DFT results

r²SCAN gives magnesium hafnium nitride (MgHf2N3) [Cmmm, orthorhombic] an E_f of -1.8 eV per atom.
GGA-PBEsol predicts that nickel zinc germanide (Ni3ZnGe2) [P6/mmm, hexagonal] has an E_f of -0.3 eV per atom.